First-principles data

Compound; Space group; System; Functional; Result
CoMnGe(10-10); P-62m; film 5.3 angstroms in thickness; PBEsol; "average nearest-neighbour interatomic distance 2.349 Å; slab thickness between the outermost nuclei 3.861 Å; minimum distance between any two atoms 2.279 Å"
NiSrSi₂; -; (11-20)-oriented film, slab thickness of about 10 Å, indexed in the ordered cell, Ni atoms nearest the surface replaced with Pd; PBEsol; "average nearest-neighbour interatomic distance 2.520 Å; thickness d from the bottommost to the topmost atom 8.366 Å; d_NN between a substituted site and the rest of the film 2.368 Å"
Nb₂Ti₃C₄(0 0 1); C2/m; film 6.5 angstroms in thickness; r2SCAN; "average nearest-neighbour interatomic distance 2.087 Å; slab thickness between the outermost nuclei 4.926 Å; minimum distance between any two atoms 2.050 Å"
In₂MgSr₂(1 0 0); P4/mbm; film 11.9 angstroms in thickness; r2SCAN; "average nearest-neighbour interatomic distance 3.170 Å; slab thickness between the outermost nuclei 10.82 Å; minimum distance between any two atoms 2.964 Å"
In₆Ir₄Sr(0 0 1); I-42m; film 15.0 angstroms in thickness; r2SCAN; "average nearest-neighbour interatomic distance 2.705 Å; slab thickness between the outermost nuclei 14.01 Å; minimum distance between any two atoms 2.587 Å"
Ir₃MoTi₄(1 0 0); I4/mmm; film 10.9 angstroms in thickness; r2SCAN; "average nearest-neighbour interatomic distance 2.618 Å; slab thickness between the outermost nuclei 8.913 Å; minimum distance between any two atoms 2.514 Å"
Zn₃MgTe₄(11-20); P3m1; film 4.3 angstroms in thickness; HSE06; "average nearest-neighbour interatomic distance 2.600 Å; slab thickness between the outermost nuclei 2.862 Å; minimum distance between any two atoms 2.579 Å"
CaLaPd4Ga2; P-6m2; (11-20) surface, 4.4 Å film; r2SCAN; "average nearest-neighbour interatomic distance 2.564 Å; slab thickness between the outermost nuclei 2.513 Å; minimum distance between any two atoms 2.468 Å"
AuRa₂O₃(0 1 0); Immm; film 8.9 angstroms in thickness; r2SCAN; "average nearest-neighbour interatomic distance 2.248 Å; slab thickness between the outermost nuclei 7.264 Å; minimum distance between any two atoms 1.978 Å"
ScHf3C2S2; P3m1; (11-20) surface, 8.4 Å film; r2SCAN; "average nearest-neighbour interatomic distance 2.292 Å; slab thickness between the outermost nuclei 7.293 Å; minimum distance between any two atoms 2.143 Å"
AlGaZn₂La; -; (100)-oriented film, ~10 Å thick ({100} of the parent tetragonal lattice), outermost Al replaced by Pb; PBEsol; "average nearest-neighbour interatomic distance 2.656 Å; thickness d from the bottommost to the topmost atom 9.299 Å; d_NN between a substituted site and the rest of the film 2.770 Å"
V9Ir; C2/m; (010) surface, 4.2 Å film; r2SCAN; "average nearest-neighbour interatomic distance 2.399 Å; slab thickness between the outermost nuclei 2.017 Å; minimum distance between any two atoms 2.337 Å"